Calculated properties

At the MACE-MPA-0 (machine-learned potential) level, ordered Mg2In0.5Ga0.5PN4 in Pm shows a bulk elastic modulus of 141 GPa.